DFT results

a-In–Ga–Zn–O with cation ratio In:Ga:Zn = 1:1:4, Zn atom (bonded to 5 O; 3.61 Å from the defect) at an O vacancy (charge 0; the missing O was bonded to 1 In, 1 Ga and 1 Zn; nearest metals Ga at 1.4 Å, In at 1.8 Å, Zn at 2.5 Å, In at 3.5 Å and In at 3.5 Å) by DFT (r2SCAN) (remark: such values missed their lab check; a learned potential made the glass) -> ⁶⁷Zn quadrupole coupling constant (C_Q) 7.0 MHz, electric field gradient asymmetry parameter 0.36
am-InGaZnO4, Zn atom (bonded to 5 O; 3.06 Å from the defect) at an O vacancy holding one H (charge +1; as H on metal; the missing O was bonded to 1 In and 2 Zn; nearest metals Zn at 2.0 Å, In at 2.1 Å, Zn at 2.3 Å, Ga at 2.8 Å and Ga at 3.0 Å) by DFT (r2SCAN) (remark: such values missed their lab check; a learned potential made the glass; the sign means little, as η is near 1) -> ⁶⁷Zn quadrupole coupling constant (C_Q) 23.8 MHz, electric field gradient asymmetry parameter 0.98
indium zinc oxide (amorphous, 1 In per 3 Zn), Zn atom (bonded to 4 O; 2.56 Å from the defect) at interstitial H (charge +1; as a hydroxyl; nearest metals Zn at 2.5 Å, Zn at 2.5 Å, Zn at 2.6 Å, Zn at 2.6 Å and Zn at 2.6 Å) by HSE06 on r²SCAN geometries (remark: such values missed their lab check; a learned potential made the glass; includes a lasting rearrangement of the glass; the sign means little, as η is near 1) -> ⁶⁷Zn quadrupole coupling constant (C_Q) -11.2 MHz
indium zinc oxide (amorphous, 1 In per 1 Zn), Zn atom (bonded to 4 O; 3.63 Å from the defect) at an O vacancy (charge +2; the missing O was bonded to 2 In and 2 Zn; nearest metals Zn at 2.3 Å, In at 2.5 Å, In at 2.7 Å, Zn at 3.1 Å and Zn at 3.2 Å) by LAK on r²SCAN geometries (remark: such values missed their lab check; a learned potential made the glass) -> ⁶⁷Zn quadrupole coupling constant (C_Q) -21.3 MHz
a-In–Ga–Zn–O with cation ratio In:Ga:Zn = 1:3:6, Zn atom (bonded to 4 O and 1 H; to 5 O without the defect; 2.05 Å from the defect) at an O vacancy holding one H (charge +1; as H on metal; the missing O was bonded to 2 Ga and 2 Zn; nearest metals Ga at 1.8 Å, Ga at 2.3 Å, Zn at 2.3 Å, Zn at 2.5 Å and Zn at 3.2 Å) by HSE06 on r²SCAN geometries (remark: such values missed their lab check; a learned potential made the glass) -> ⁶⁷Zn quadrupole coupling constant (C_Q) -23.4 MHz
gallium zinc oxide (amorphous, 1 Ga per 5 Zn), Zn atom (neighbours O at 1.82, 1.89 and 1.89 Å; nearest metal Zn at 2.71 Å; 2.44 Å from the defect) at an O vacancy (charge +2; the missing O was bonded to 4 Zn; nearest metals Zn at 2.1 Å, Zn at 2.3 Å, Zn at 2.3 Å, Zn at 2.4 Å and Zn at 2.9 Å) by LAK on r²SCAN geometries (remark: such values missed their lab check; a learned potential made the glass) -> ⁶⁷Zn quadrupole coupling constant (C_Q) 58.1 MHz, electric field gradient asymmetry parameter 0.39
amorphous In-Ga-Zn oxide (In:Ga:Zn = 5:1:6), Zn atom (bonded to 4 O at 1.93 to 2.04 Å), defect-free, quenched sample 4 by HSE06 on r²SCAN geometries (remark: such values missed their lab check; a learned potential made the glass) -> ⁶⁷Zn quadrupole coupling constant (C_Q) -20.9 MHz
amorphous In-Ga-Zn oxide (In:Ga:Zn = 4:2:3), Zn atom (bonded to 4 O; 3.23 Å from the defect) at an O vacancy holding one H (charge +1; as H on metal; the missing O was bonded to 2 In and 2 Ga; nearest metals Ga at 1.8 Å, Ga at 2.1 Å, In at 2.5 Å, In at 2.5 Å and Zn at 3.2 Å) by HSE06 on r²SCAN geometries (remark: such values missed their lab check; a learned potential made the glass; the sign means little, as η is near 1) -> ⁶⁷Zn quadrupole coupling constant (C_Q) -33.1 MHz
indium zinc oxide (amorphous, 1 In per 5 Zn), Zn atom (bonded to 5 O; 2.63 Å from the defect) at interstitial H (charge -1; as H on metal; nearest metals Zn at 1.6 Å, Zn at 1.7 Å, Zn at 2.4 Å, Zn at 2.6 Å and Zn at 3.1 Å) by LAK on r²SCAN geometries (remark: such values missed their lab check; a learned potential made the glass; usually not the lowest form at this charge) -> ⁶⁷Zn quadrupole coupling constant (C_Q) 26.2 MHz